First-principles data

1. Mg6WSO12 [R-3]: r²SCAN (remark: doubtful) hole mass (harmonic mean over directions) 4.960 m_e
2. Mn$_2$LiN$_2$F$_2$ [#8], +1% (001) biaxial strain, out-of-plane dimension fixed: GGA-PBE (remark: not the ground state; doubtful: the gap is so narrow that the bands may be inverted) hole mass (harmonic mean over directions) 6.407 m_e
3. InB$_7$N$_8$ [#38]: DFT-LDA (remark: doubtful) hole mass (harmonic mean over directions) 1.077 m_e
4. SnSi5C6 [Pm], -0.75% biaxial strain in the (001) plane: GFN1-xTB (tight binding) hole mass (harmonic mean over directions) 0.905 m_e, energy relative to the unstrained cell 1.902 meV/atom, mean in-plane stress, positive in tension -3.579 GPa
5. Al$_2$LuLaO$_6$ [#44], biaxial ε$_∥$ = -1.5%, (100) plane: GGA-PBE (remark: doubtful) hole mass (harmonic mean over directions) 1.785 m_e
6. GeSiO4 [Cm], -3% biaxial strain in the (100) plane, other dimensions held: GGA-PBEsol (remark: doubtful) hole mass (harmonic mean over directions) 4.601 m_e
7. CdZnTe2 [R3m]: revPBE+D3(BJ) hole mass (harmonic mean over directions) 0.180 m_e
8. ordered Sc$_{0.5}$Al$_{0.5}$N [#166], uniaxial strain ε = +2% along [11$\bar{2}$0]: optB88-vdW hole mass (harmonic mean over directions) 0.490 m_e, energy relative to the unstrained cell 4.364 meV/atom, uniaxial stress, positive in tension 6.872 GPa
9. hafnium oxysulfide [#198], +1.5% (001) biaxial strain, out-of-plane dimension fixed: GGA-PBEsol hole mass (harmonic mean over directions) 0.599 m_e, energy relative to the unstrained cell 6.687 meV/atom, mean in-plane stress, positive in tension 4.881 GPa
10. NbTaO$_5$ [#11]: GGA-PBEsol (remark: doubtful) hole mass (harmonic mean over directions) 2.250 m_e
11. Pb8S6SeTe [R-3m]: WC (remark: doubtful) hole mass (harmonic mean over directions) 0.117 m_e
12. LaScHf2O7 [Immm], C2 order with 67% unlike pairs: r²SCAN (remark: doubtful: the cells may differ in a second way, such as a distortion that only some of them made, so their differences needn't come from the stated change) hole mass (harmonic mean over directions) 1.329 m_e